DFT results

tetragonal InNaSe2 (I-42d, tetragonal), on the lattice of NaGaSe2
functional: PBEsol
average nearest-neighbour interatomic distance: 2.584 angstrom
mean In-site bond distance (CN = 4): 2.534 angstrom